* rearranged form of bare monoclinic HfO2(001), then modified (added HCl: 0.9 per nm²), recoil ejection of Hf from the surface, kick along the outward normal to the Hf atom, which has 5 Hf-O and 1 Hf-Cl bonds to the surface and lies 1.97 Å below the highest atom, 1.06 nm² cell at 0 K: r²SCAN+rVV10 on r²SCAN geometries (remark: not checked against measurements) frozen-atom removal energy (to take neutral Hf far away with every atom frozen) 24.56 eV